Crystal & Case & Functional & Remark & Nearest-neighbor Ni-O distance (charge state +5) [Å] & Displacement of Ni from the lattice site in charge state +5 [Å] & Nearest-neighbor Ni-O distance (charge state +4) [Å] & Displacement of Ni from the lattice site in charge state +4 [Å] & Nearest-neighbor Ni-O distance (charge state +3) [Å] & Displacement of Ni from the lattice site in charge state +3 [Å] \\
\hline
ζ-niobium pentoxide & Ni-for-Nb substitution (NiNb) & r2SCAN & this charge state isn't settled & 1.77 & 0.53 & 1.77 & 0.57 & 1.80 & 0.52 \\